DFT results

r2SCAN meta-GGA gives ordered NpOBr0.5Cl0.5 [#99] an ab-plane hole mass of 4.3 m₀.

r2SCAN+rVV10 gives RbCrP2Se4S3 [#5] a hole mass 17° off the c-axis of 3.6 m₀, a hole effective mass at 17° from the normal to the bc plane of 6.8 m₀ and a m_h* along b of 12 m₀.

r2SCAN meta-GGA gives 6H-Ba4Sb2O9 an ab-plane hole mass of 4.1 m₀.

r2SCAN+rVV10 predicts that the calcium indium gallium selenide Ca2InGaSe5 [#36] has an effective mass of holes in the c direction of 0.65 m₀, an effective hole mass parallel to a of 2.1 m₀ and a m_h* along b of 4.2 m₀.

r2SCAN+rVV10 gives C12H9Cl4N2O2 [#2] a hole effective mass at 12° from [10−1] of 31 m₀ and an effective mass of holes at 11° to the b-axis of 45 m₀.

r2SCAN meta-GGA gives LiSr2Fe2N3 [C2/c] a hole effective mass at 6° from [10−1] of 0.39 m₀, a m_h* along b of 2.2 m₀ and a hole effective mass at 6° from [101] of 7.7 m₀.

r2SCAN+rVV10 gives Li2ZnGeBr6 [#1] a hole effective mass at 9° from [111] of 0.99 m₀, a hole effective mass at 17° from [01−1] of 2.7 m₀ and a hole effective mass at 11° from [1−1−1] of 3.8 m₀.

r2SCAN meta-GGA gives Li4P4O8N4H4·4H2O [P-1] an effective mass of holes at 5° to the a-axis of 21 m₀.